At the LAK + Landauer transport level, the Σ83 (735)[11-2] symmetric tilt grain boundary in rock-salt TiN (remark: the same calculation in r2SCAN missed its lab check on pure metals' clean boundaries) shows a specific resistance of 1.17 fΩ m², a mean electron reflection probability of 60.3 % and a Landauer conductance per area of 0.5143 ×10¹⁵ S/m².